Simulation summary

Calculations on O diffusion along the Σ3 (112)[1-10] symmetric tilt grain boundary in bcc Nb with RPBE (remark: the same calculation in r2SCAN missed its lab check) yield an activation energy for migration of interstitial O along [11̄0] of 1.33 eV and an activation energy for migration of interstitial O along [111̄] of 1.31 eV.

With r²SCAN+rVV10, we obtain for O diffusion along the metastable form of the coincidence interface of Mo(110) with two sheets of graphene (surface cell ratio 16:22, relative rotation 6.2°, residual graphene strain -0.1% / -2.6%) (remark: the same calculation in r2SCAN missed its lab check; an idealized interface; some host atoms leave their sites in the lowest form; the clean interface may be only metastable) an activation energy for migration of interstitial O along [1̄11] of 1.83 eV and an activation energy for migration of interstitial O along [11̄2] of 1.83 eV.

With r²SCAN, we obtain for diffusion of O in bulk bcc W (remark: this method missed its lab check) a diffusion barrier of interstitial O of 0.17 eV.

With r²SCAN, we obtain for O diffusion along the coincidence interface of Ru(0001) with β-Si3N4(0001) (lattices matched 25:3 by surface cells, in-plane rotation 30°, Si₃N₄ lattice strained to fit by 2.6% and 2.6%) (remark: this method missed its lab check; an idealized interface) an activation energy for migration of interstitial O along [21̄1̄0] of 2.19 eV and an activation energy for migration of interstitial O along [011̄0] of 2.19 eV.

Calculations on O diffusion along the Σ11 (113)[1-10] symmetric tilt grain boundary in bcc Mo with RPBE (remark: the same calculation in r2SCAN missed its lab check) yield an activation energy for migration of interstitial O along [11̄0] of 0.57 eV and an activation energy for migration of interstitial O along [332̄] of 2.57 eV.